hexagonal WBe3N4 (P6_3mc, No. 186) / r²SCAN+rVV10 / G 117 GPa / Young's modulus 293 GPa
triclinic Zr7La8SrN16 (010) (P-1, No. 2) / r2SCAN meta-GGA / surface formation energy 1.07 J/m2
Hf3Se2 (I4/mmm) / optB86b-vdW / mass density 11.00 g/cc / energy relative to the most stable decomposition products 37 meV/atom / DOS(EF) 0.33 per eV per atom
RhPd5 (P-3m1), (01-13) surface / r2SCAN meta-GGA / surface formation energy 1.70 J/m2
monoclinic Ga8La16AsN23 (P2, No. 3) / r²SCAN+rVV10 / magnetization M 0.00 μ_B/atom
orthorhombic Pu2Ba2CsO6F (Cmcm, No. 63) / r²SCAN+rVV10 / ΔEf -3.23 eV atom⁻¹
orthorhombic PON (I2_12_12_1, No. 24) / r²SCAN+rVV10 / mass density 2.78 g/cc / energy relative to the most stable decomposition products -57 meV/atom / E_coh per atom 5.05 eV atom⁻¹
tetragonal Zr4Sc4C7 (I4/mmm, No. 139) / r2SCAN meta-GGA / atomic volume 13.8 A^3/atom